DFT results

Crystal & Symmetry & Method & Shear modulus [GPa] & Young's modulus [GPa] \\
\hline
orthorhombic FeCo$_2$Ni$_2$ & Cmmm & r2SCAN & 98 & 255 \\
trigonal Zr$_2$O & P$\bar{3}$1m & r2SCAN & 95 & 240 \\
Na4Zn3Se5 & Pnma & r2SCAN & 21 & 54 \\
rhombohedral NaTcO$_2$ & R$\bar{3}$m & r2SCAN & 67 & 173 \\
hexagonal AgF & P6$_3$/mmc & r2SCAN & 12 & 34 \\
monoclinic La$_2$OCl$_4$ & P2$_1$/m & r2SCAN & 22 & 56 \\
La5Pt2Bi5 & P-3m1 & r²SCAN+D4 & 28 & 73 \\
InGaAs2 & P-42c & r²SCAN+rVV10 & 36 & 92 \\
rhombohedral Li$_2$Hf$_3$N$_4$ & R$\bar{3}$m & PBEsol & 140 & 335 \\
orthorhombic La$_2$ThScNi$_2$ & Pmm2 & r2SCAN & 10 & 27 \\
Sr6ZrO8 & Fm-3m & r2SCAN & 59 & 145 \\
tetragonal Nb$_4$N$_3$ & - & r2SCAN & 157 & 401 \\